Relaxed structures from a DFT study of these cases:
- Si on Ga's site with added H near the interface of Si3N4 on the polar faces of GaN
- Si on Ga's site near the interface of Si3N4 on the polar faces of GaN

They can include metastable forms and reference structures, such as a clean host or a free molecule. Learned potentials proposed many of the starting structures, and made any amorphous part.

A periodic cell (Ga74H22N146Si51, charge +2), relaxed in r2SCAN:
293
Lattice="11.4786 0 0 -0.4415 11.4701 0 -0.2932 -0.2245 23.9293" pbc="T T T"
H 7.249 10.294 0.034
N 10.155 1.219 0.455
N 0.028 6.613 0.545
N 9.178 4.388 0.691
N 6.988 1.953 0.815
N 3.832 2.7 0.845
N 0.757 3.551 0.841
N 6.122 4.968 0.767
N 2.158 8.846 0.841
N 10.534 9.626 0.781
N 4.297 11.08 0.79
N 1.679 0.417 0.871
N 3.049 5.764 0.882
N 8.287 7.339 0.923
N 5.256 8.069 0.899
N 7.415 10.393 1.025
Ga 8.737 2.48 1.24
Ga 10.123 7.822 1.297
Ga 9.229 10.961 1.311
Ga 6.52 0.259 1.443
Ga 0.394 1.669 1.357
Ga 5.682 3.159 1.399
Ga 10.945 4.858 1.406
Ga 7.835 5.54 1.446
Ga 4.748 6.25 1.403
Ga 1.776 7.018 1.353
Ga 0.831 10.167 1.388
Ga 3.371 0.889 1.455
Ga 2.576 4.068 1.458
Ga 3.909 9.329 1.49
Ga 6.989 8.604 1.553
N 0.348 1.723 3.349
N 8.795 2.475 3.276
N 10.961 4.812 3.339
N 10.095 7.822 3.277
N 9.222 10.906 3.317
N 6.53 0.174 3.407
N 3.464 0.928 3.417
N 5.646 3.242 3.37
N 2.563 3.986 3.408
N 7.868 5.526 3.379
N 4.807 6.303 3.385
N 1.684 7.078 3.36
N 3.901 9.348 3.419
N 0.795 10.1 3.386
N 6.999 8.594 3.471
Ga 7.005 1.977 3.945
Ga 10.516 9.601 3.945
Ga 1.672 0.432 3.982
Ga 10.089 1.211 3.991
Ga 3.893 2.718 4.019
Ga 0.8 3.49 3.985
Ga 9.204 4.238 3.96
Ga 6.088 5.011 4.003
Ga 3.017 5.789 3.964
Ga -0.062 6.582 3.957
Ga 8.346 7.309 3.955
Ga 5.221 8.065 4.048
Ga 2.118 8.849 4.018
Ga 7.451 10.413 4.002
Ga 4.34 11.141 4.052
N 7.001 1.968 5.927
N 9.208 4.241 5.921
N 2.992 5.801 5.942
N -0.169 6.634 5.949
N 8.456 7.339 5.94
N 1.659 0.412 5.977
N 10.099 1.162 5.973
N 3.89 2.729 5.976
N 0.798 3.505 5.951
N 6.11 5.03 5.951
N 5.244 8.079 5.991
N 2.123 8.866 5.981
N 10.481 9.436 5.997
N 7.467 10.396 5.969
N 4.344 11.142 6.003
Ga 7.88 5.509 6.543
Si 10.076 7.774 6.453
Ga 6.559 0.195 6.601
Ga 3.443 0.946 6.608
Ga 0.376 1.718 6.625
Ga 8.755 2.454 6.57
Ga 5.667 3.228 6.581
Ga 2.571 4.012 6.596
Ga 10.957 4.754 6.578
Ga 4.77 6.288 6.592
Ga 1.703 7.088 6.585
Ga 7.01 8.621 6.568
Ga 3.901 9.359 6.614
Ga 0.794 10.109 6.637
Ga 9.219 10.858 6.63
N 10.046 7.671 8.243
N 8.742 2.505 8.524
N 5.667 3.232 8.532
N 10.989 4.767 8.524
N 7.861 5.544 8.474
N 4.784 6.289 8.538
N 1.708 7.097 8.523
N 7.003 8.631 8.508
H 10.258 8.639 8.459
N 6.566 0.183 8.565
N 3.477 0.973 8.565
N 0.392 1.724 8.605
N 2.576 4.02 8.555
N 3.883 9.355 8.553
N 0.809 10.158 8.627
N 9.24 10.907 8.609
Ga 9.194 4.301 9.125
Ga -0.021 6.539 9.117
Ga 8.265 7.311 9.098
Ga 5.226 8.081 9.141
Ga 10.065 1.301 9.206
Ga 6.981 1.976 9.195
Ga 3.908 2.764 9.22
Ga 6.111 5.005 9.156
Ga 3.017 5.799 9.2
Ga 7.448 10.395 9.228
Ga 4.334 11.136 9.185
Ga 1.775 0.503 9.291
Ga 0.843 3.512 9.25
Ga 2.14 8.856 9.256
Ga 10.685 10.211 9.622
N 9.201 4.355 11.039
N -0.07 6.671 11.017
N 8.373 7.403 10.992
N 10.061 1.251 11.143
N 6.148 4.998 11.101
N 3.002 5.816 11.139
N 5.256 8.054 11.069
N 4.28 11.101 11.116
N 6.995 1.972 11.155
N 3.901 2.772 11.168
N 0.827 3.545 11.238
N 2.15 8.851 11.198
N 7.439 10.408 11.183
N 1.72 0.441 11.261
N 10.569 9.82 11.463
Ga 6.47 0.172 11.733
Ga 8.767 2.586 11.707
Ga 10.959 4.888 11.654
Ga 7.878 5.639 11.714
Ga 4.799 6.259 11.712
Ga 10.098 7.92 11.739
Ga 7.005 8.594 11.707
Ga 5.671 3.23 11.79
Ga 1.677 7.064 11.821
Ga 3.95 9.289 11.769
Ga 3.499 0.984 11.877
Ga 0.355 1.731 11.867
Ga 2.609 4.065 11.936
Ga 9.078 11.061 11.998
Ga 1 10.135 12.112
H 3.699 1.11 13.447
H 0.217 1.5 13.395
N 6.112 0.023 13.562
N 8.954 2.958 13.55
N 10.805 5.212 13.575
N 8.095 5.786 13.618
N 5.021 6.104 13.6
N 10.004 7.829 13.622
N 6.992 8.279 13.583
N 1.403 7.141 13.732
N 4.071 8.686 13.743
N 2.957 4.284 13.8
N 5.586 3.139 13.869
N 9.036 -0.001 13.961
H -0.004 4.543 13.998
N 1.593 9.825 13.987
H 6.557 3.393 14.09
Si 9.161 4.583 14.081
H 4.273 9.618 14.14
Si 8.408 7.428 14.156
Si 5.505 7.61 14.201
Si -0.211 6.845 14.274
Si 4.561 4.654 14.366
H 0.455 2.656 14.46
Si 2.399 8.331 14.496
H 9.336 10.978 14.527
Si 5.617 1.346 14.611
Si 6.961 11.184 14.642
Si 8.842 1.738 14.735
N 0.554 3.411 15.141
N 7.27 1.384 15.302
Si 2.18 3.908 15.272
Si 0.9 10.602 15.278
N 1.522 0.809 15.513
N 9.213 4.332 15.743
N 10.672 10.644 15.683
N 3.376 2.738 15.845
N 4.664 0.46 15.91
N 10.109 1.842 15.915
N 5.7 7.648 15.906
N 8.475 7.861 15.855
N 6.592 10.171 15.933
N -0.384 6.79 16.015
N 4.714 4.832 16.092
Si 10.625 3.466 16.177
N 2.811 8.035 16.172
Si -0.098 0.804 16.299
Si 3.026 1.178 16.285
H 9.036 5.109 16.368
N 1.957 5.256 16.396
Si 7.044 8.585 16.453
Si 9.807 7.58 16.906
Si 4.382 7.921 16.91
N 1.288 10.018 16.905
Si 5.273 10.86 16.934
Si 4.543 3.339 16.991
H 6.439 2.069 17.09
Si 3.449 5.39 17.21
Si 0.506 5.75 17.16
Si -0.366 10.19 17.31
N 4.249 9.571 17.533
N 11.08 4.207 17.618
Si 2.513 9.16 17.616
N 5.697 2.358 17.732
H 6.811 6.034 17.841
N 2.596 1.347 17.93
N 10.3 8.908 17.947
N -0.143 0.309 18.012
N 9.398 6.424 18.089
N 4.068 6.692 18.107
N 6.854 0.112 18.182
N 3.495 3.996 18.201
N 7.087 8.759 18.16
H 2.06 0.601 18.346
N 0.606 6.743 18.592
H 8.733 2.133 18.683
Si 7.927 5.98 18.799
Si 2.674 2.722 18.942
Si 7.373 10.352 18.892
N 9.647 2.197 19.125
Si 10.064 3.877 19.059
Si 5.911 1.264 19.164
N 8.357 4.415 19.342
N 2.111 8.84 19.344
Si 10.361 0.675 19.427
Si 10.567 6.502 19.377
N 8.98 10.662 19.512
Si 6.503 8.113 19.727
Si 10.11 9.285 19.655
Si 4.279 6.266 19.834
Si 1.608 7.257 19.948
N 4.979 -0.082 19.962
N 1.301 3.014 19.972
N 3.818 2.285 20.123
N 10.932 4.968 20.082
N 5.428 4.889 20.179
N 2.566 5.848 20.276
N 7.499 6.848 20.253
N 9.899 7.758 20.325
N 4.895 7.912 20.281
N 6.642 9.741 20.328
N 6.404 2.46 20.382
Si 7.115 4.027 20.441
N 2.143 0.306 20.512
Si 1.13 4.641 20.616
N -0.027 9.875 20.608
Si 1.718 10.051 20.593
Si 3.776 0.726 20.801
Si 4.897 3.354 20.763
Si 4.781 9.719 20.813
N 10.989 0.924 21.142
Si 1.131 1.583 21.057
H -0.387 10.689 21.123
Si 8.692 7.359 21.476
H 0.164 8.22 21.529
N 0.705 7.356 21.57
N 3.136 9.86 21.689
Si 7.259 10.078 21.926
N 8.363 0.27 22.154
N 7.36 4.292 22.182
N 0.777 4.813 22.328
N 8.204 8.729 22.338
N 4.511 3.624 22.422
N 9.545 6.012 22.371
N 5.53 10.13 22.42
H 7.556 0.819 22.473
N 4.076 0.925 22.481
Si 9.801 1.245 22.493
N 1.671 2.28 22.547
N 10.117 3.019 22.529
H 5.488 6.116 22.576
Si -0.163 6.221 22.64
Si 8.966 4.383 22.836
Si 5.781 4.714 22.939
Si 3.424 2.391 23.048
Si 0.378 3.336 23.042
Si 4.048 10.812 22.961
H 1.921 8.627 23.747
H 10.176 9.403 23.687
H 7.924 7.272 23.841
H 5.003 7.906 23.808

A periodic cell (Ga74H22N146Si51, charge +2), relaxed in r2SCAN:
293
Lattice="11.4786 0 0 -0.4415 11.4701 0 -0.2932 -0.2245 23.9293" pbc="T T T"
H 7.246 10.341 0.02
N 10.159 1.242 0.449
N 0.037 6.632 0.54
N 9.185 4.413 0.698
N 6.993 1.977 0.81
N 3.836 2.721 0.839
N 0.758 3.578 0.841
N 6.132 4.991 0.769
N 2.165 8.864 0.834
N 10.544 9.654 0.76
N 4.304 11.097 0.781
N 1.684 0.443 0.858
N 3.053 5.785 0.888
N 8.3 7.364 0.925
N 5.26 8.085 0.886
N 7.42 10.422 1.012
Ga 8.742 2.504 1.23
Ga 0.4 1.693 1.348
Ga 10.143 7.852 1.277
Ga 9.236 10.984 1.296
Ga 6.522 0.283 1.433
Ga 3.378 0.908 1.44
Ga 5.684 3.18 1.39
Ga 10.951 4.888 1.414
Ga 4.754 6.269 1.398
Ga 1.778 7.038 1.356
Ga 0.843 10.191 1.371
Ga 2.578 4.087 1.454
Ga 7.843 5.567 1.451
Ga 6.991 8.634 1.525
Ga 3.917 9.347 1.48
N 0.355 1.755 3.338
N 8.795 2.507 3.273
N 10.127 7.869 3.255
N 9.23 10.933 3.302
N 6.532 0.202 3.397
N 3.475 0.948 3.399
N 5.648 3.264 3.365
N 2.562 4.007 3.407
N 10.958 4.854 3.359
N 7.877 5.579 3.408
N 4.812 6.321 3.385
N 1.684 7.097 3.366
N 7.003 8.628 3.449
N 3.916 9.365 3.408
N 0.818 10.129 3.366
Ga 7.006 2 3.938
Ga 8.382 7.387 3.899
Ga 10.543 9.647 3.938
Ga 1.682 0.462 3.967
Ga 10.098 1.238 3.97
Ga 3.888 2.734 4.006
Ga 0.797 3.521 3.99
Ga 9.202 4.267 3.957
Ga 6.09 5.03 3.989
Ga 3.018 5.809 3.964
Ga -0.064 6.63 3.989
Ga 5.232 8.084 4.038
Ga 2.132 8.87 4.009
Ga 7.456 10.445 3.983
Ga 4.343 11.161 4.043
N 10.117 1.177 5.944
N 6.999 1.987 5.928
N 9.206 4.232 5.932
N 6.033 4.981 5.945
N 2.993 5.812 5.942
N 8.582 7.609 5.908
N 7.465 10.427 5.944
N 1.669 0.454 5.951
N 3.846 2.721 5.964
N 0.774 3.545 5.953
N -0.175 6.705 6.002
N 5.261 8.076 5.981
N 2.147 8.88 5.963
N 10.55 9.548 5.975
N 4.344 11.154 5.992
H 8.517 6.628 6.157
Ga 6.553 0.205 6.598
Ga 3.428 0.942 6.621
Ga 0.383 1.742 6.628
Ga 8.779 2.39 6.588
Ga 5.587 3.159 6.594
Ga 2.553 4.028 6.604
Ga 10.953 4.806 6.612
Ga 4.755 6.302 6.611
Ga 1.722 7.109 6.598
Si 10.206 7.958 6.598
Ga 6.987 8.682 6.585
Ga 3.914 9.368 6.609
Ga 0.852 10.16 6.632
Ga 9.22 10.891 6.619
Ga 7.701 5.016 6.736
N 10.119 7.899 8.364
N 8.759 2.481 8.531
N 5.659 3.223 8.538
N 10.986 4.792 8.541
N 7.863 5.521 8.519
N 4.783 6.28 8.545
N 1.717 7.088 8.526
N 7.003 8.616 8.503
N 3.901 9.347 8.541
N 6.551 0.183 8.554
N 3.443 0.955 8.571
N 0.387 1.726 8.593
N 2.574 4.013 8.555
N 0.824 10.141 8.587
N 9.218 10.895 8.563
Ga -0.043 6.594 9.124
Ga 8.334 7.345 9.076
Ga 5.231 8.073 9.15
Ga 10.093 1.216 9.211
Ga 6.987 1.964 9.204
Ga 3.884 2.735 9.233
Ga 9.229 4.265 9.171
Ga 6.075 4.996 9.212
Ga 3.005 5.792 9.21
Ga 2.147 8.857 9.234
Ga 7.444 10.395 9.203
Ga 4.319 11.133 9.185
Ga 1.709 0.44 9.295
Ga 0.839 3.506 9.256
Ga 10.559 9.698 9.287
N -0.068 6.64 11.027
N 8.362 7.365 10.98
N 10.063 1.232 11.137
N 9.202 4.329 11.063
N 6.136 4.974 11.129
N 3.001 5.797 11.143
N 5.251 8.037 11.071
N 4.278 11.087 11.112
N 6.993 1.955 11.156
N 3.894 2.748 11.175
N 0.827 3.524 11.238
N 2.153 8.828 11.175
N 7.431 10.385 11.153
N 1.71 0.419 11.258
N 10.553 9.729 11.289
Ga 6.474 0.148 11.727
Ga 8.773 2.55 11.716
Ga 10.967 4.868 11.664
Ga 7.874 5.619 11.719
Ga 4.788 6.249 11.725
Ga 10.093 7.891 11.733
Ga 7.006 8.573 11.694
Ga 5.663 3.199 11.804
Ga 1.674 7.05 11.817
Ga 3.94 9.278 11.765
Ga 3.481 0.952 11.879
Ga 0.352 1.704 11.863
Ga 2.606 4.046 11.94
Ga 9.124 10.993 11.889
Ga 0.938 10.096 12.021
H 3.698 1.09 13.445
H 0.213 1.506 13.395
N 6.112 0.002 13.554
N 8.954 2.947 13.553
N 10.803 5.2 13.581
N 8.093 5.775 13.62
N 5.018 6.099 13.606
N 10.002 7.819 13.618
N 6.993 8.271 13.574
N 1.405 7.124 13.729
N 4.067 8.681 13.737
N 2.959 4.273 13.801
N 9.041 -0.02 13.926
N 5.588 3.125 13.872
N 1.566 9.81 13.949
H -0.006 4.536 14.009
H 6.56 3.379 14.091
Si 9.158 4.57 14.084
H 4.269 9.615 14.129
Si 8.408 7.419 14.151
Si 5.504 7.607 14.197
Si -0.211 6.837 14.268
Si 4.563 4.645 14.368
H 0.457 2.655 14.458
Si 2.389 8.331 14.481
H 9.34 10.957 14.486
Si 5.628 1.327 14.605
Si 6.974 11.163 14.621
Si 8.853 1.709 14.718
N 0.557 3.404 15.146
Si 0.9 10.596 15.249
N 7.28 1.363 15.287
Si 2.182 3.901 15.273
N 1.531 0.803 15.502
N 9.212 4.327 15.747
N 10.676 10.642 15.672
N 3.378 2.735 15.849
N 4.67 0.457 15.906
N 10.112 1.834 15.908
N 5.703 7.645 15.902
N 8.476 7.854 15.852
N 6.6 10.164 15.926
N -0.381 6.787 16.011
N 4.72 4.828 16.092
Si 10.623 3.459 16.177
N 2.813 8.037 16.162
Si -0.091 0.8 16.285
Si 3.029 1.173 16.281
H 9.044 5.11 16.365
N 1.961 5.253 16.396
Si 7.047 8.581 16.448
Si 9.811 7.58 16.899
Si 4.383 7.921 16.9
N 1.295 10.019 16.886
Si 5.281 10.857 16.924
Si 4.547 3.336 16.989
H 6.441 2.065 17.081
Si 3.454 5.389 17.206
Si 0.509 5.749 17.154
Si -0.358 10.19 17.295
N 4.255 9.571 17.527
N 11.082 4.207 17.615
Si 2.518 9.164 17.602
N 5.705 2.357 17.728
H 6.814 6.038 17.842
N 2.602 1.345 17.929
N 10.308 8.91 17.939
N -0.135 0.308 18.003
N 9.402 6.428 18.087
N 4.07 6.695 18.102
N 6.862 0.112 18.175
N 3.502 3.997 18.201
N 7.094 8.759 18.157
H 2.057 0.603 18.342
N 0.611 6.745 18.588
H 8.75 2.134 18.652
Si 7.932 5.984 18.797
Si 2.676 2.725 18.938
Si 7.381 10.353 18.884
N 9.651 2.199 19.12
Si 10.069 3.881 19.055
Si 5.925 1.266 19.157
N 8.363 4.42 19.342
N 2.114 8.848 19.336
Si 10.369 0.678 19.415
Si 10.572 6.507 19.371
N 8.987 10.665 19.506
Si 10.118 9.291 19.644
Si 6.507 8.117 19.721
Si 4.282 6.273 19.827
Si 1.613 7.266 19.939
N 4.985 -0.071 19.959
N 1.301 3.022 19.967
N 3.812 2.299 20.13
N 10.935 4.974 20.081
N 5.435 4.898 20.178
N 2.571 5.856 20.273
N 7.504 6.854 20.252
N 9.905 7.766 20.32
N 4.899 7.919 20.276
N 6.647 9.747 20.321
N 6.406 2.467 20.379
Si 7.12 4.032 20.438
N 2.147 0.315 20.513
Si 1.135 4.651 20.608
N -0.022 9.884 20.602
Si 1.723 10.06 20.584
Si 3.781 0.737 20.797
Si 4.901 3.363 20.759
Si 4.787 9.728 20.805
N 10.992 0.936 21.137
Si 1.135 1.595 21.054
H -0.383 10.696 21.118
Si 8.698 7.37 21.47
H 0.171 8.233 21.521
N 0.713 7.369 21.564
N 3.143 9.871 21.682
Si 7.266 10.086 21.918
N 8.369 0.28 22.148
N 7.367 4.302 22.182
N 0.784 4.828 22.323
N 8.209 8.738 22.336
N 4.521 3.638 22.421
N 9.552 6.027 22.372
N 5.537 10.141 22.414
H 7.558 0.832 22.454
N 4.08 0.938 22.478
Si 9.805 1.261 22.482
N 1.673 2.296 22.546
N 10.119 3.036 22.529
H 5.497 6.13 22.573
Si -0.155 6.235 22.632
Si 8.972 4.4 22.835
Si 5.79 4.729 22.935
Si 3.428 2.407 23.04
Si 0.382 3.354 23.039
Si 4.055 10.824 22.951
H 1.929 8.634 23.74
H 10.188 9.435 23.667
H 7.939 7.286 23.84
H 5.001 7.916 23.794

A periodic cell (Ga74H22N146Si51, charge +2), relaxed in r2SCAN:
293
Lattice="11.4786 0 0 -0.4415 11.4701 0 -0.2932 -0.2245 23.9293" pbc="T T T"
H 7.236 10.301 0.028
N 10.149 1.233 0.448
N 0.017 6.625 0.541
N 9.168 4.401 0.684
N 6.98 1.967 0.804
N 3.826 2.712 0.839
N 0.754 3.561 0.834
N 6.117 4.982 0.765
N 2.148 8.854 0.849
N 10.528 9.646 0.766
N 4.29 11.089 0.784
N 1.671 0.426 0.872
N 3.039 5.779 0.907
N 8.268 7.353 0.904
N 5.248 8.082 0.896
N 7.407 10.404 1.018
Ga 8.729 2.494 1.228
Ga 10.098 7.845 1.263
Ga 9.22 10.977 1.301
Ga 6.513 0.273 1.43
Ga 3.365 0.902 1.445
Ga 0.387 1.68 1.351
Ga 5.676 3.172 1.392
Ga 10.934 4.863 1.388
Ga 7.831 5.558 1.444
Ga 4.747 6.263 1.399
Ga 1.759 7.028 1.354
Ga 0.822 10.178 1.389
Ga 2.569 4.074 1.456
Ga 3.903 9.341 1.486
Ga 6.981 8.618 1.551
N 10.06 7.86 3.244
N 0.346 1.742 3.342
N 8.786 2.494 3.264
N 10.947 4.817 3.324
N 9.213 10.929 3.306
N 6.52 0.194 3.393
N 3.458 0.946 3.408
N 5.642 3.26 3.365
N 2.561 4 3.412
N 7.87 5.557 3.384
N 4.806 6.319 3.385
N 1.651 7.079 3.388
N 3.892 9.36 3.417
N 0.791 10.108 3.392
N 6.989 8.613 3.47
Ga 7.001 1.994 3.938
Ga 3.016 5.802 3.948
Ga -0.133 6.6 3.882
Ga 10.502 9.624 3.945
Ga 1.668 0.448 3.976
Ga 10.083 1.234 3.979
Ga 3.893 2.731 4.02
Ga 0.797 3.507 3.982
Ga 9.192 4.25 3.958
Ga 6.094 5.024 3.996
Ga 8.337 7.343 3.982
Ga 5.216 8.082 4.045
Ga 2.113 8.853 4.009
Ga 7.441 10.435 3.991
Ga 4.334 11.163 4.037
N 7.009 1.992 5.917
N 0.81 3.535 5.948
N 9.218 4.264 5.917
N 6.159 5.026 5.944
N 3.081 5.783 5.941
N 11.075 6.667 5.904
N 7.448 10.424 5.949
N 1.662 0.426 5.963
N 10.099 1.2 5.951
N 3.897 2.742 5.977
H 0.492 7.13 6.027
N 8.418 7.4 5.99
N 5.236 8.095 5.991
N 2.152 8.881 5.979
N 10.473 9.492 5.979
N 4.348 11.186 5.986
Ga 6.563 0.231 6.598
Ga 3.432 0.965 6.624
Ga 0.376 1.73 6.625
Ga 8.759 2.476 6.581
Ga 5.677 3.234 6.59
Ga 2.583 4.01 6.617
Ga 10.952 4.745 6.599
Ga 7.909 5.534 6.565
Ga 4.881 6.276 6.604
Si 9.979 7.918 6.596
Ga 6.989 8.662 6.587
Ga 3.955 9.434 6.618
Ga 0.798 10.129 6.647
Ga 9.194 10.911 6.618
Ga 2.233 7.193 6.797
N 10.093 7.898 8.362
N 8.763 2.499 8.527
N 5.668 3.238 8.536
N 10.999 4.8 8.523
N 7.883 5.565 8.487
N 4.795 6.289 8.544
N 6.994 8.635 8.516
N 3.895 9.361 8.548
N 6.549 0.2 8.554
N 3.441 0.963 8.573
N 0.388 1.734 8.59
N 2.581 4.018 8.564
N 1.757 7.097 8.587
N 0.81 10.138 8.596
N 9.212 10.907 8.563
Ga 9.206 4.297 9.132
Ga -0.054 6.602 9.098
Ga 8.314 7.35 9.108
Ga 10.086 1.233 9.203
Ga 6.995 1.984 9.196
Ga 3.904 2.741 9.23
Ga 6.135 5.007 9.172
Ga 5.235 8.085 9.161
Ga 7.437 10.408 9.204
Ga 4.324 11.154 9.193
Ga 1.704 0.451 9.294
Ga 0.84 3.512 9.255
Ga 3.048 5.761 9.262
Ga 2.148 8.901 9.283
Ga 10.54 9.7 9.286
N 9.207 4.345 11.041
N -0.059 6.655 11.007
N 8.362 7.386 11.005
N 10.065 1.243 11.131
N 6.149 4.987 11.109
N 5.25 8.049 11.081
N 4.28 11.097 11.116
N 6.998 1.967 11.153
N 3.901 2.757 11.174
N 0.831 3.535 11.236
N 3.014 5.801 11.171
N 2.158 8.843 11.201
N 7.429 10.4 11.156
N 1.711 0.427 11.257
N 10.552 9.739 11.291
Ga 10.966 4.881 11.648
Ga 6.478 0.166 11.729
Ga 8.779 2.568 11.702
Ga 7.881 5.628 11.715
Ga 4.811 6.254 11.73
Ga 10.097 7.902 11.736
Ga 7.007 8.591 11.706
Ga 5.671 3.216 11.794
Ga 1.676 7.056 11.821
Ga 3.949 9.293 11.785
Ga 3.483 0.963 11.879
Ga 0.35 1.714 11.859
Ga 2.609 4.044 11.95
Ga 9.123 11.007 11.886
Ga 0.933 10.111 12.033
H 3.692 1.097 13.446
H 0.215 1.513 13.39
N 8.956 2.953 13.544
N 6.109 0.007 13.554
N 10.805 5.206 13.57
N 8.096 5.781 13.619
N 5.026 6.1 13.611
N 10.005 7.824 13.622
N 6.991 8.279 13.584
N 1.405 7.127 13.73
N 4.067 8.685 13.748
N 2.961 4.277 13.806
N 9.039 -0.014 13.924
N 5.589 3.131 13.87
H -0.003 4.54 13.993
N 1.564 9.813 13.955
H 6.561 3.384 14.09
Si 9.161 4.575 14.078
H 4.269 9.616 14.148
Si 8.409 7.423 14.152
Si 5.505 7.609 14.204
Si -0.212 6.838 14.269
Si 4.565 4.647 14.371
H 0.456 2.657 14.455
Si 2.386 8.334 14.486
H 9.337 10.963 14.484
Si 5.627 1.332 14.604
Si 6.972 11.168 14.622
Si 8.852 1.716 14.711
N 0.555 3.408 15.142
N 7.279 1.369 15.286
Si 2.18 3.902 15.275
Si 0.895 10.598 15.255
N 1.525 0.804 15.503
N 9.213 4.331 15.741
N 10.671 10.643 15.675
N 3.375 2.735 15.849
N 4.668 0.458 15.905
N 10.109 1.837 15.904
N 5.701 7.646 15.909
N 8.475 7.857 15.853
N 6.596 10.167 15.926
N -0.383 6.786 16.012
N 4.718 4.828 16.096
Si 10.622 3.461 16.173
N 2.809 8.038 16.166
Si -0.097 0.801 16.286
Si 3.026 1.173 16.28
H 9.043 5.113 16.36
N 1.958 5.253 16.398
Si 7.046 8.583 16.449
Si 9.809 7.58 16.9
Si 4.379 7.922 16.904
N 1.289 10.02 16.891
Si 5.277 10.857 16.924
Si 4.543 3.335 16.99
H 6.438 2.064 17.083
Si 3.451 5.387 17.209
Si 0.505 5.747 17.155
Si -0.364 10.19 17.297
N 4.25 9.572 17.529
N 11.078 4.205 17.614
Si 2.512 9.164 17.604
N 5.7 2.355 17.729
H 6.808 6.038 17.838
N 2.597 1.343 17.928
N 10.304 8.909 17.941
N -0.142 0.308 18.004
N 9.397 6.426 18.085
N 4.065 6.694 18.104
N 6.857 0.111 18.176
N 3.497 3.994 18.203
N 7.09 8.759 18.157
H 2.052 0.601 18.339
N 0.605 6.742 18.589
H 8.738 2.132 18.659
Si 7.926 5.983 18.793
Si 2.67 2.722 18.937
Si 7.375 10.352 18.886
N 9.643 2.197 19.12
Si 10.062 3.878 19.053
Si 5.918 1.263 19.158
N 8.354 4.418 19.337
N 2.109 8.844 19.337
Si 10.361 0.676 19.415
Si 10.565 6.504 19.371
N 8.981 10.662 19.507
Si 10.112 9.288 19.646
Si 6.501 8.115 19.721
Si 4.276 6.27 19.829
Si 1.607 7.261 19.94
N 4.98 -0.076 19.96
N 1.294 3.017 19.965
N 3.806 2.293 20.13
N 10.928 4.97 20.08
N 5.426 4.894 20.177
N 7.497 6.851 20.25
N 2.564 5.852 20.274
N 9.899 7.762 20.32
N 4.894 7.915 20.278
N 6.64 9.744 20.323
N 6.398 2.464 20.378
Si 7.111 4.031 20.433
N 2.142 0.309 20.51
Si 1.127 4.646 20.608
N -0.029 9.878 20.605
Si 1.716 10.055 20.585
Si 3.775 0.731 20.797
Si 4.893 3.358 20.758
Si 4.78 9.723 20.807
N 10.986 0.93 21.136
Si 1.128 1.588 21.05
H -0.389 10.691 21.12
Si 8.691 7.366 21.468
H 0.163 8.227 21.524
N 0.704 7.363 21.566
N 3.135 9.865 21.684
Si 7.258 10.082 21.919
N 8.36 0.275 22.149
N 7.356 4.298 22.177
N 0.777 4.821 22.324
N 8.203 8.734 22.335
N 4.509 3.632 22.42
N 9.543 6.02 22.367
N 5.529 10.135 22.416
H 7.552 0.825 22.463
N 4.073 0.931 22.479
Si 9.798 1.254 22.481
N 1.667 2.286 22.542
N 10.113 3.028 22.525
H 5.486 6.125 22.572
Si -0.166 6.228 22.63
Si 8.961 4.392 22.827
Si 5.779 4.723 22.932
Si 3.42 2.399 23.039
Si 0.375 3.343 23.034
Si 4.045 10.817 22.953
H 10.182 9.436 23.672
H 7.891 7.285 23.822
H 4.998 7.92 23.805
H 1.907 8.63 23.755
